Task: estimate the PBE0-D3(BJ)//ωB97X-D3(BJ) result for the gas-phase insertion pathway from MoOCl3 + SiCl2 to MoO(SiCl3)Cl2 (remark: the same calculation in ωB97M-V missed its lab check on transition metals' reaction enthalpies).
Answer: enthalpy of reaction at 298 K -185.1 kJ/mol

Task: estimate the RPBE on r2SCAN+rVV10 geometries result for one Ni atom on free-standing pristine graphene sheet under 6% biaxial tension (remark: not checked against measurements).
Answer: through-plane migration barrier across the sheet from the landing site 3.45 eV

Q: What does RPBE on rescaled PBEsol geometries give for an unsupported (100) film with a thickness of 0.69 nm, made of Co [Fm-3m] (4 atomic layers, 300 K, current along [011]) (remark: not checked against measurements; a lower magnetic state may have been missed)?
A: The width-normalised ballistic conductance for a chemical potential shift of -0.2 eV is 12.8 G₀/nm, the width-normalised ballistic conductance for a chemical potential shift of -0.1 eV is 13.5 G₀/nm, the width-normalised ballistic conductance for a chemical potential shift of +0.1 eV is 13.7 G₀/nm and the width-normalised ballistic conductance for a chemical potential shift of +0.2 eV is 14.1 G₀/nm.

Task: estimate the r2SCAN+rVV10 result for an inhibitor layer of 1,3-diisopropylimidazol-2-ylidene (bound by IiPr → C9H15N2* + ½ H2) on bare (110) face of tungsten (1.48 nm² cell) (remark: this method missed its lab check on layers' densities and losses).
Answer: mean reaction energy of the molecules added between 0 and 0.7 per nm² -3.84 eV, mean reaction energy of the molecules added between 0.7 and 1.3 per nm² -3.65 eV and mean reaction energy of the molecules added between 1.3 and 2 per nm² -1.72 eV

Task: estimate the scalar-relativistic PBE0 result for the isolated neutral Be–Ca diatomic system (lowest electronic state found, head-on collision, by centre-of-mass energy) (remark: not checked against measurements).
Answer: internuclear separation at closest approach for E = 1 eV 2.198 Å, internuclear separation at closest approach for E = 3 eV 1.782 Å, internuclear separation at closest approach for E = 10 eV 1.286 Å, internuclear separation at closest approach for E = 30 eV 0.982 Å, internuclear separation at closest approach for E = 100 eV 0.702 Å and internuclear separation at closest approach for E = 300 eV 0.4601 Å

Q: What does CCSD(T)//ωB97X-D3(BJ) give for the Ti(NH2)⁻ + Cl dissociation channel of electron attachment to an isolated TiCl(NH2) molecule (remark: not checked against measurements)?
A: The thermodynamic threshold energy at 0 K is 4.31 eV.

Q: What does PBEsol (partly with r2SCAN force constants) + T-matrix and Boltzmann transport give for a C-on-O substitution (C_O) in α-Ga2O3 [R-3c] (charge +4, C relaxed off the site, like an interstitial beside a vacancy, no free-carrier scattering, 1e20 defects/cm³, averaged over directions) (remark: the same calculation in r2SCAN missed its lab check on dopants that give free carriers)?
A: The phonon thermal conductivity at 300 K with the defect's mass mismatch but unchanged force constants is 15.2 W m⁻¹ K⁻¹.

Q: What does ωB97M-V//r2SCAN+rVV10 give for the reaction Mg(CF3COO)2* + 2 H* (on O) → Mg vacancy holding 2 H + Mg(CF3COO)2(g) at a top Mg atom (originally bonded to 5 O) on clean MgO(100) slab (1.41 nm² cell) (remark: not checked against measurements; a state may be metastable)?
A: The desorption energy (E_des) of the etch product is 3.72 eV.

Q: What does RPBE-D3//r2SCAN+rVV10 give for H2S adsorbate on NH2/NH-terminated β-Si3N4(0001) (6.0 NH2 nm⁻², 6.0 NH nm⁻²) (coverage 0.67 per nm², intact) (remark: not checked against measurements)?
A: The adsorbate binding energy E_b (more negative = stronger binding) is -0.33 eV.

Q: What does r2SCAN meta-GGA give for an O atom (bonded to 4 In; 3.52 Å from the defect) at an O vacancy (charge +2; the missing O was bonded to 4 In; nearest metals In at 2.1 Å, In at 2.2 Å, In at 2.3 Å, In at 2.7 Å and In at 3.5 Å) in a-In2O3 (remark: such values missed their lab check; a learned potential made the glass; the structure isn't a minimum in HSE06; includes a lasting rearrangement of the glass; the sign means little, as η is near 1)?
A: The ¹⁷O quadrupolar coupling constant C_Q is -3.03 MHz and the quadrupolar asymmetry is 1.

Task: estimate the rev-vdW-DF2 result for CCHCH2CCCH2CH2CO* + O* → CCHCHCCCH2CH2CO* + OH* on Ru(0001) (remark: this method missed its lab check).
Answer: activation energy relative to the separately adsorbed reactants 1.46 eV

Task: estimate the PBE0-D3(BJ) result for the gas-phase reaction WO2I2 → WO2I + I.
Answer: bond dissociation enthalpy at 298 K 311.1 kJ/mol and entropy of reaction at 298 K and 1 bar 148 J/(mol K)